DFT results

compound & system & functional & remark & theoretical mean energy of the second-lowest majority-spin V d level in the gap above the valence band edge [eV] & theoretical bottom of the second-lowest majority-spin V d level in the gap (above the valence band edge) [eV] & theoretical top of the second-lowest majority-spin V d level in the gap (above the valence band edge) [eV] & filling of the second-lowest majority-spin V d level in the gap [%] & share on V of the second-lowest majority-spin V d level in the gap [%] \\
\hline
4H-SiC:V (P63mc, [V] = 1.3×10²¹ cm⁻³, 2.78% of Si sites) & ordered neutral k-site dopants, 4 C neighbors, undoped-host lattice (r2SCAN), site sym. m, w/o SOC & DFT-r2SCAN & not checked against measurements; another form is close in energy, and other methods may prefer it & 1.83 & 1.73 & 1.88 & 0.0 & 84 \\